Task: estimate the r2SCAN result for rubidium difluoroiodate [Pca21].
Answer: hydrostatic pressure coefficient of the energy gap -127 meV/GPa, theoretical dE_g/d ln V 2.75 eV, theoretical direct band gap deformation potential ∂E_g,dir/∂ln V 2.90 eV and B 21.7 GPa

Task: estimate the r2SCAN result for KGdW2O8 [C2/c].
Answer: electron effective mass 3.10 m₀

Q: What does r2SCAN give for intermetallic LaY4 [Cmmm]?
A: The mean atomic volume is 34.3 Å3/atom.

Q: What does r2SCAN give for La4Ni3RuSi4 (lanthanum nickel ruthenium silicide) [P-4m2]?
A: The shear modulus is 28.3 GPa, the Young's modulus E is 72.1 GPa, the Poisson coefficient is 0.28, the density is 6.37 g/cm³, the B is 48.6 GPa and the elastic anisotropy (universal index) is 1.9.

Task: estimate the r2SCAN result for NaRuC2O6 [R-3].
Answer: ab-plane hole mass 17 m₀

Q: What does r2SCAN+rVV10 give for PtC4O2N2H10Cl2 [P-1]?
A: The electric field gradient (EFG) V_zz at nitrogen nuclei is 8.36 ×10²¹ V/m², the N quadrupolar asymmetry parameter η_Q is 0.43, the absolute value of the nuclear quadrupole coupling constant of nitrogen is 4.13 MHz, the frequency of the uppermost N NQR line is 3.55 MHz, the electric field gradient (EFG) V_zz at oxygen nuclei is 21.7 ×10²¹ V/m² and the O quadrupolar asymmetry parameter η_Q is 0.73.

Task: estimate the r2SCAN+rVV10 result for C14H12BrN5O2 [P-1].
Answer: average Bader volume per C atom 8.7 Å^3, average Bader volume per H atom 4.6 Å^3, average Bader volume per O atom 17.5 Å^3, average Bader volume per N atom 16.2 Å^3 and average Bader volume per Br atom 42.5 Å^3

Task: estimate the r2SCAN+rVV10 result for Mg4Te3S [Pmn21].
Answer: elastic stiffness constant C44 12.6 GPa, elastic stiffness constant C55 12.8 GPa and elastic stiffness constant C66 13.5 GPa

Q: What does r2SCAN+rVV10 give for PuAgH2Cl8 [P-1]?
A: The average Bader volume per Ag atom is 16.9 Å^3, the average Bader volume per Pu atom is 17.6 Å^3, the average Bader volume per H atom is 3.9 Å^3 and the average Bader volume per Cl atom is 30.7 Å^3.

Task: estimate the r2SCAN result for K2PbF6 [P-3m1].
Answer: ab-plane hole mass 5.4 m₀ and hole mass parallel to the c-axis 11 m₀

Q: What does r2SCAN give for intermetallic Sr4Ga3Sn [Pmm2]?
A: The DOS at the Fermi level is 0.59 per eV per atom.

Q: What does r2SCAN shifted to the HSE06 gap give for MgInVS4 (magnesium indium vanadium sulfide) [Imma]?
A: The theoretical absorption onset relative to the band gap is 0.23 eV and the threshold energy for direct absorption of 10 per micrometer is 2.19 eV.

Task: estimate the r2SCAN result for intermetallic TiWCr2 [Fm-3m].
Answer: Ti 3d orbital occupancy per atom 2.9, centre of gravity of the occupied Ti 3d states with respect to the Fermi energy -1.80 eV, W 5d orbital occupancy per atom 5.0, centre of gravity of the occupied W 5d states with respect to the Fermi energy -2.48 eV, Cr 3d orbital occupancy per atom 5.2 and centre of gravity of the occupied Cr 3d states with respect to the Fermi energy -1.75 eV

Task: estimate the r2SCAN result for LaZnSi (lanthanum zinc silicide) [Pmmm].
Answer: DOS at the Fermi level 0.58 per eV per atom

Q: What does r2SCAN give for HfNb11 [Cmmm]?
A: The density of states at the Fermi level with spin-orbit coupling is 1.41 per eV per atom and the cohesive energy per atom with spin-orbit coupling (SOC) is 6.31 eV atom⁻¹.

Q: What does r2SCAN give for CaYIn2 [P4/mmm]?
A: The CIE 1976 lightness is 82, the a* is -1, the b* is -4 and the C* is 4.